DFT results

bare NiSi(010), in the setting Pnma, whose b is the shortest axis, reaction [C6H5N]H* + Hf(NMe2)4 → [C6H5N]Hf(NMe2)3* + HNMe2 (Hf(NMe2)4 = tetrakis(dimethylamido)hafnium) at a full inhibitor layer of aniline (bound by aniline → C6H6N* + H*; 2.7 per nm²), less one molecule per cell,, 1.13 nm² cell, gas at 10 Pa; transition-state theory on r2SCAN+rVV10 (remark: not checked against measurements; the slab has a lower form; with estimated vibrations); log10(r_net / s⁻¹) per site at 150 °C, competing reactions neglected: -0.6; log10(r_net / s⁻¹) per site at 250 °C, competing reactions neglected: -1.9; log10(r_net / s⁻¹) per site at 350 °C, competing reactions neglected: -2.7
clean copper (111) surface, reaction Ru(tmm)(CO)3 → Ru(CO)3* + tmm* (Ru(tmm)(CO)3 = tricarbonyl(trimethylenemethane)ruthenium) at a full inhibitor layer of p-toluidine (bound by toluidine → C7H8N* + ½ H2; 4.0 per nm²), 10 Pa gas pressure, 1.48 nm² cell; transition-state theory on r2SCAN+rVV10 (remark: not checked against measurements; a surface atom is drawn up, over an unknown barrier; from a constrained structure, not a true saddle; its electronic state is in doubt; the final products' energy is unknown; with estimated vibrations); log10(r_net / s⁻¹) per site at 150 °C, competing reactions neglected: -43.9; log10(r_net / s⁻¹) per site at 250 °C, competing reactions neglected: -35.6; log10(r_net / s⁻¹) per site at 350 °C, competing reactions neglected: -29.9
bare TiN(100), reaction Mo(CO)6 → Mo(CO)5* + CO* at a full inhibitor layer of octylphosphonic acid (bound by OctPO3H2 → PC8H18O3* + ½ H2; 5.0 per nm²), 1.78 nm² cell, gas at 10 Pa; transition-state theory on optB88-vdW//r2SCAN+rVV10 (remark: not checked against measurements; a surface atom is drawn up, over an unknown barrier; from a constrained structure, not a true saddle; the final products' energy is unknown; with estimated vibrations); log10(r_net / s⁻¹) per site at 150 °C, competing reactions neglected: -65.4; log10(r_net / s⁻¹) per site at 250 °C, competing reactions neglected: -53.3; log10(r_net / s⁻¹) per site at 350 °C, competing reactions neglected: -45.0
hydroxylated hexagonal La2O3(0001), with 10.0 OH per nm², reaction Ru(tmm)(CO)3 → RuC7H6O3* (in which the surface's O-H bond parts; Ru(tmm)(CO)3 = tricarbonyl(trimethylenemethane)ruthenium), 1.20 nm² cell, gas at 10 Pa; transition-state theory on ωB97M-V//r2SCAN+rVV10 (remark: r2SCAN+rVV10 missed its lab check on sticking probabilities; includes a rearrangement of the surface; the product can fall back, so it assumes a further step that takes 1 s; the slab has a lower form; the surface has many forms, and lower ones may exist); log10(r_net / s⁻¹) per site at 150 °C, competing reactions neglected: -3.9; log10(r_net / s⁻¹) per site at 250 °C, competing reactions neglected: -6.0; log10(r_net / s⁻¹) per site at 350 °C, competing reactions neglected: -7.5; log10(r_net / s⁻¹) per site at 450 °C, competing reactions neglected: -8.5
bare W(110), reaction Mo(MeCp)(CO)2(NO) → Mo(MeCp)(CO)(NO)* + CO* (Mo(MeCp)(CO)2(NO) = dicarbonyl(methylcyclopentadienyl)(nitrosyl)molybdenum) at a full inhibitor layer of butanethiol (bound by BuSH → C4H9S* + ½ H2; 6.1 per nm²), 1.48 nm² cell, gas at 10 Pa; transition-state theory on rev-vdW-DF2//r2SCAN+rVV10 (remark: not checked against measurements; from a constrained structure, not a true saddle; the final products' energy is unknown; the inhibitors move aside, over an unknown barrier; the top may be a constrained point on the way into the layer; with estimated vibrations); log10(r_net / s⁻¹) per site at 150 °C, competing reactions neglected: -65.8; log10(r_net / s⁻¹) per site at 250 °C, competing reactions neglected: -54.1; log10(r_net / s⁻¹) per site at 350 °C, competing reactions neglected: -46.2
amorphous SiO₂ surface bearing 4.1 OH groups per nm², reaction O-H* + Ru(EtCp)2 → O-Ru(EtCp)* + EtCpH (Ru(EtCp)2 = bis(ethylcyclopentadienyl)ruthenium) at a full inhibitor layer of phenol (bound by phenol + OH* → C6H5O* + H2O; 4.1 per nm²), less one molecule per cell,, 10 Pa gas pressure, 1.45 nm² cell; transition-state theory on rev-vdW-DF2//r2SCAN+rVV10 (remark: not checked against measurements; from a constrained structure, not a true saddle; one patch of a glass that a learned potential made; the final products' energy is unknown; the slab has a lower form; with estimated vibrations); log10(r_net / s⁻¹) per site at 150 °C, competing reactions neglected: -67.2; log10(r_net / s⁻¹) per site at 250 °C, competing reactions neglected: -55.0; log10(r_net / s⁻¹) per site at 350 °C, competing reactions neglected: -46.6
hydroxylated monoclinic ZrO2(-111), with 4.5 bridging OH per nm², carrying the product of O-H* + MoCp2H2 → O-MoH2(C5H5)* + CpH, reaction MoH2(C5H5)* + H2 → MoH3(C5H5)* + H* (with that H on an atom that held the fragment), 10 Pa gas pressure, 1.33 nm² cell; transition-state theory on HSE06-D3(BJ)//r2SCAN+rVV10 (remark: not checked against measurements; a higher saddle may lie on the way; an unconfirmed saddle; from a constrained structure, not a true saddle; the product can fall back, so it assumes a further step that takes 1 s); log10(r_net / s⁻¹) per site at 150 °C, competing reactions neglected: -2.6; log10(r_net / s⁻¹) per site at 250 °C, competing reactions neglected: -3.6; log10(r_net / s⁻¹) per site at 350 °C, competing reactions neglected: -4.7; log10(r_net / s⁻¹) per site at 450 °C, competing reactions neglected: -5.5
amorphous HfO₂ surface bearing 6.7 OH groups per nm², reaction O-H* + Hf(NMe2)4 → O-Hf(NMe2)3* + HNMe2 (Hf(NMe2)4 = tetrakis(dimethylamido)hafnium) at a full inhibitor layer of butanoic acid (bound by nPrCOOH + OH* → C4H7O2* + H2O; 5.0 per nm²), less one molecule per cell,, 10 Pa gas pressure, 1.19 nm² cell; transition-state theory on optB88-vdW//r2SCAN+rVV10 (remark: not checked against measurements; a surface atom is drawn up, over an unknown barrier; an unconfirmed saddle; one patch of a glass that a learned potential made; the top may be a constrained point on the way into the layer; with estimated vibrations); log10(r_net / s⁻¹) per site at 150 °C, competing reactions neglected: -8.0; log10(r_net / s⁻¹) per site at 250 °C, competing reactions neglected: -7.6; log10(r_net / s⁻¹) per site at 350 °C, competing reactions neglected: -7.4
clean molybdenum (110) surface, reaction Mo(CO)6 → Mo(CO)6* (between the inhibitors) at a full inhibitor layer of iodoethane (bound by EtI → C2H5* + I*; 2.6 per nm²), 10 Pa gas pressure, 1.54 nm² cell; transition-state theory on optB88-vdW//r2SCAN+rVV10 (remark: not checked against measurements; from a constrained structure, not a true saddle; the inhibitors move aside, over an unknown barrier; the top is only an upper limit; the top may be a constrained point on the way into the layer; with estimated vibrations); log10(r_net / s⁻¹) per site at 150 °C, competing reactions neglected: 0.5; log10(r_net / s⁻¹) per site at 250 °C, competing reactions neglected: -0.2; log10(r_net / s⁻¹) per site at 350 °C, competing reactions neglected: -0.6
Si₀.₅Ge₀.₅(100)-(2×1) with the dangling bond of each dimer atom saturated by one H, reaction Si-H* + HfCp(NMe2)3 → Si-NMe2* + HfH(C5H5)(NMe2)2 (HfCp(NMe2)3 = (cyclopentadienyl)tris(dimethylamido)hafnium), 10 Pa gas pressure, 1.22 nm² cell; transition-state theory on r2SCAN+rVV10 (remark: this method missed its lab check on sticking probabilities; one random arrangement of the alloy; with estimated vibrations); log10(r_net / s⁻¹) per site at 150 °C, competing reactions neglected: -6.9; log10(r_net / s⁻¹) per site at 250 °C, competing reactions neglected: -6.1; log10(r_net / s⁻¹) per site at 350 °C, competing reactions neglected: -5.5; log10(r_net / s⁻¹) per site at 450 °C, competing reactions neglected: -5.0
clean cobalt (0001) surface, reaction C5H14NSi* → CH3* + C4H11NSi* at a full inhibitor layer of (dimethylamino)trimethylsilane (bound by SiMe3(NMe2) → SiC5H14N* + ½ H2; 2.0 per nm²), slab cell with a surface area of 1.47 nm²; transition-state theory on r2SCAN+rVV10 (remark: this method missed its lab check on layers' densities and losses; faster ways of decomposing weren't searched; the product can fall back, so it assumes a further step that takes 1 s; the products may lie far above their lowest places; with estimated vibrations); log10(r_net / s⁻¹) per site at 150 °C, competing reactions neglected: -1.1; log10(r_net / s⁻¹) per site at 250 °C, competing reactions neglected: -1.1; log10(r_net / s⁻¹) per site at 350 °C, competing reactions neglected: -1.1; log10(r_net / s⁻¹) per site at 450 °C, competing reactions neglected: -1.1
Ru(0001), with a full layer of H in fcc hollows, reaction RuCp2 → C10H9Ru* + H* (by C-H scission; RuCp2 = bis(cyclopentadienyl)ruthenium), 1.01 nm² cell, gas at 10 Pa; transition-state theory on optB88-vdW//r2SCAN+rVV10 (remark: r2SCAN+rVV10 missed its lab check on sticking probabilities; another reaction may be faster; assumes that the H is carried off); log10(r_net / s⁻¹) per site at 150 °C, competing reactions neglected: -9.7; log10(r_net / s⁻¹) per site at 250 °C, competing reactions neglected: -7.8; log10(r_net / s⁻¹) per site at 350 °C, competing reactions neglected: -6.5; log10(r_net / s⁻¹) per site at 450 °C, competing reactions neglected: -5.5
(110) face of silicon in which every outermost atom carries one hydrogen atom, reaction Si-H* + RuCp2 → Si-Ru(C5H5)* + CpH (RuCp2 = bis(cyclopentadienyl)ruthenium), 10 Pa gas pressure, 1.25 nm² cell; transition-state theory on optB88-vdW//r2SCAN+rVV10 (remark: r2SCAN+rVV10 missed its lab check on sticking probabilities; other bonds change too); log10(r_net / s⁻¹) per site at 150 °C, competing reactions neglected: -19.3; log10(r_net / s⁻¹) per site at 250 °C, competing reactions neglected: -15.4; log10(r_net / s⁻¹) per site at 350 °C, competing reactions neglected: -12.8; log10(r_net / s⁻¹) per site at 450 °C, competing reactions neglected: -10.8
a-Al₂O₃, 7.2 OH·nm⁻², with O-Ru(C₅H₅)* from ruthenocene (O-H* + RuCp2 → O-Ru(C₅H₅)* + CpH), reaction Ru(C5H5)* + H2 → RuH* + CpH, 10 Pa gas pressure, 1.11 nm² cell; transition-state theory on ωB97M-V//r2SCAN+rVV10 (remark: not checked against measurements; a bond of the adsorbed molecule is much longer than in the gas; a lower path may exist; one patch of a glass that a learned potential made; the product can fall back, so it assumes a further step that takes 1 s; the slab has a lower form; with estimated vibrations); log10(r_net / s⁻¹) per site at 150 °C, competing reactions neglected: -18.1; log10(r_net / s⁻¹) per site at 250 °C, competing reactions neglected: -16.8; log10(r_net / s⁻¹) per site at 350 °C, competing reactions neglected: -16.0; log10(r_net / s⁻¹) per site at 450 °C, competing reactions neglected: -15.4
β-Si3N4(0001) with 6.0 OH and 6.0 NH per nm², carrying the product of Ru(chd)(CO)3 → Ru(chd)(CO)2* + CO, reaction Ru(chd)(CO)2* + H2 → Ru(chd)(CO)2(H2) (which leaves the surface), 1.50 nm² cell, gas at 10 Pa; transition-state theory on HSE06-D3(BJ)//r2SCAN+rVV10 (remark: not checked against measurements; the reference surface relaxed to a lower form; the slab has a lower form); log10(r_net / s⁻¹) per site at 150 °C, competing reactions neglected: -0.4; log10(r_net / s⁻¹) per site at 250 °C, competing reactions neglected: 0.5; log10(r_net / s⁻¹) per site at 350 °C, competing reactions neglected: 1.2; log10(r_net / s⁻¹) per site at 450 °C, competing reactions neglected: 1.6
product state of O-H* + Ru(cymene)(chd) → O-Ru(cymene)(chd·H)* on amorphous Ta₂O₅ with 4.7 OH per nm², reaction Ru(cymene)(chd·H)* + H2 → RuH(cymene)(chd·H)* + H* (with that H on an atom that held the fragment), 10 Pa gas pressure, 1.27 nm² cell; transition-state theory on ωB97M-V//r2SCAN+rVV10 (remark: not checked against measurements; a by-product's leaving isn't counted; a lower path may exist; a product has no bond to the surface, and might desorb; one patch of a glass that a learned potential made; other bonds change too; the product can fall back, so it assumes a further step that takes 1 s; the slab has a lower form; with estimated vibrations); log10(r_net / s⁻¹) per site at 150 °C, competing reactions neglected: -7.4; log10(r_net / s⁻¹) per site at 250 °C, competing reactions neglected: -6.5; log10(r_net / s⁻¹) per site at 350 °C, competing reactions neglected: -7.2; log10(r_net / s⁻¹) per site at 450 °C, competing reactions neglected: -7.7